compound	space group	method	ΔE$_f$ [eV atom⁻¹]
ordered PbSe$_{0.5}$Te$_{0.5}$	Pm, no. 6	PBE	-0.48